Within ωB97M-V/SMD//B3LYP-D4, the second transition state in the aqueous cleavage of the Si-O bond of Si(OH)3-OB(OH)2 (a cluster model of borosilicate glass) by HF with H3PO4 (3 further explicit waters, etchant at 1 mol/L, its parts already together, associative path; at this point: H transfer) is found to have a Wiberg bond index (WBI) for the Si-O bond to the departing group of 0.54, an intrinsic atomic orbital (IAO) charge on the Si center of 1.94 e and a charge of the departing O atom in the intrinsic atomic orbital basis of -0.88 e.
Within RPBE on r²SCAN geometries, one impact of a neutral 5 eV F atom on ML MoS2 (incident along the normal, aimed at a point 0.1 Å from the highest Mo atom, on a line that passes 1.77 Å from S at the top and 1.80 Å from S at the top, slab at 0 K) (remark: not checked against measurements; one trajectory, not a mean) is found to have a ΔE_final of the relaxed F-holding slab and everything that left it, at rest, relative to the untouched slab plus free F of -1.32 eV.
Within RPBE-D3//r²SCAN+rVV10, HfCp(NMe2)3 adsorbed on hydroxylated monoclinic HfO2(001), with 7.6 bridging OH per nm² (coverage 0.95 per nm², reacted: HfC11H24N3 (with H from the surface, on Hf and O)) (remark: not checked against measurements; other products may be lower) is found to have an energy of reactive adsorption from the gas phase, negative for exothermic adsorption of -1.43 eV.
Within r²SCAN+rVV10, tetragonal (P42/nmc) ZrO2 doped with 6.25 at.% Sn (cation basis) (coherent with the (111) plane of the polar phase at -2% biaxial strain, in its own most stable orientation, one SQS supercell (Zr30Sn2O64)) is found to have a ρ of 6.175 g/cc and an ω_eff of the polar phonons of 200 1/cm.
Within DFT (r2SCAN), the rearranged defect that replaces one Cu with Cl in Al3Cu2 [#164] (remark: not checked against measurements) is found to have a formation energy relative to that of off-center Cl on Cu's site of -0.11 eV.
Within HSE06-D3(BJ)//r²SCAN+rVV10, the ligand transfer O* + SiF4 → O-SiF3* + F*, which hands F to a top Ti atom (originally bonded to 5 O) on clean TiO2(110) (rutile) (surface unit cell of 1.15 nm²) (remark: not checked against measurements; sensitive to the slab's thickness) is found to have an adsorption energy E_ads prior to reaction, with negative values for exothermic adsorption of -0.66 eV and a reaction energy from the separated reactants to the product of -1.62 eV.
Within RPBE//rev-vdW-DF2, the reaction CH3C(CH)NCCHN* → CH2C(CH)NCCHN* + H* on Co/Si-terminated CoSi2(110) is found to have an activation energy from the adsorbed reactant of 1.25 eV.
Within hybrid DFT (HSE06), Zr_Ti in rhombohedral BaO3Ti (chemical potentials referenced to the elemental phases) (remark: a hybrid suits this metal reservoir poorly; not checked against measurements) is found to have a defect formation energy at mid-gap of -0.82 eV, a stable charge state q at midgap E_F of 0.00 e and an E_f(q = 0, E_F = E_VBM) of -0.82 eV.
Within LDA on r²SCAN+rVV10 geometries, anatase TiO2 (101) (bulk I41/amd, free-standing slab, 6 cation layers) (1 Al_Ti and 1 H_i in a bare 2×1 cell of 39 Å², dopants in the first cation layer) (remark: not checked against measurements) is found to have a solution energy (taking up corundum and H2O and giving off rutile TiO2) of -0.339 eV per Al and a change in E_vac(dopant side) − E_vac(far side) due to doping of -0.58 eV.
Within RPBE on r²SCAN geometries, an extra Mg atom in amorphous Ni50Zr50 (relaxed from the largest voids, mean over sites) (remark: the same calculation in r2SCAN missed its lab check; a learned potential made the glass; single hops understate the barrier to diffusion) is found to have an energy barrier of the most facile single hop of 1.04 eV.
[Fe(C2O4)2(H2O)2]2− in water (octahedral, quintet, ligand bound by 4 carboxyl O; ligand, in any protonation state: oxalate) was studied in ωB97M-V/SMD//B3LYP-D4 with no outer waters, where its min. WBI, Fe–O(ligand carboxyl) equals 0.16, its highest WBI among the bonds from Fe to the ligand's carboxyl O atoms equals 0.20 and its Wiberg bond index (WBI) of the Fe–water bond equals 0.13.
Within PBE0-D3(BJ)//ωB97X-D3(BJ), the Rh(CO)2 + GeH3Cl abstraction channel of the gas-phase RhCl(CO)2 + GeH3 reaction (remark: the same calculation in ωB97M-V missed its lab check on activation energies; the saddle lies below the separated products) is found to have an enthalpic barrier at 298 K from infinitely separated reactants along the doublet reaction path of -89.0 kJ mol⁻¹.
Within LAK on r²SCAN geometries, an O atom (bonded to 2 Ga and 1 Zn; 2.53 Å from the defect) at an O vacancy holding two H (charge 0; as two H on metals; the missing O was bonded to 3 Ga; nearest metals Ga at 1.8 Å, Ga at 2.1 Å, Ga at 2.2 Å, Ga at 3.1 Å and Zn at 3.4 Å) in a-Ga-Zn-O (cation ratio Ga:Zn = 5:1) (remark: such values missed their lab check; a learned potential made the glass) is found to have a C_Q(¹⁷O) of 4.95 MHz.
Within harmonic transition-state theory on rev-vdW-DF2, the elementary step HCHO* → CH2* + O* on Cl-covered Ir(111) with 7.8 preadsorbed Cl atoms per nm² (1.03 nm² surface supercell) (remark: this method missed its lab check on clean surfaces' barriers; the barrier may be too high, as the path starts above the reactants' lowest state; the search may have missed a lower arrangement of the layer; a lower path, on which other bonds change too, may exist) is found to have a log10 γ (reaction probability per gas-phase collision with the surface, no blocking by the layer, 300 °C) of -20.2.
atomic N adsorbed on hydroxylated α-Al2O3(0001), with 5.1 terminal OH and 5.1 bridging OH per nm² (coverage 0.73 per nm², reacted: NH (with H from the surface, on Al and O)) was studied in RPBE-D3//r²SCAN+rVV10 (remark: not checked against measurements; other products may be lower), where its energy of reactive adsorption from the gas phase, negative for exothermic adsorption equals -1.80 eV.
gaseous SnF4(PH3) (name: tetrafluoro(phosphine)tin) was studied in binary-encounter-Bethe (BEB) theory on G0W0 levels//ωB97X-D3(BJ) (remark: not checked against measurements), where its total electron ionization cross section at 200 eV equals 10.3 Å², its total electron ionization cross section at 500 eV equals 6.53 Å² and its total electron ionization cross section at 1000 eV equals 4.08 Å².